Within LDA, rhombohedral BiAlO3 in R3m (+1.5% biaxial strain in the (0001) plane) is found to have a computed electronic band gap of 2.05 eV.
zinc-blende HfC in F-43m was studied in revPBE, where its computed electronic band gap equals 0.29 eV.
tetragonal BeZnSnGeP4 in I-4 (+0.75% shear strain between [001] and [110]) was studied in LDA, where its computed electronic band gap equals 1.00 eV.
trigonal MgZnO2 in P3m1 was studied in HSE06@PBE, where its computed electronic band gap equals 3.58 eV. In the lab, Mg0.5Zn0.5O (alloy) shows a band gap of 4.5 eV (film, metastable solid solution).